Task: estimate the DD-PBE0 on HSE06 geometries result for Ca on Al's site next to a vacancy of O in α-Al2O3 [R-3c] (charge 0, spin 1/2, about C1 symmetry).
Answer: net spin magnetization summed over all Al sites 0.53 electrons, net spin magnetization summed over all Ca sites 0.18 electrons and net spin magnetization summed over all O sites 0.29 electrons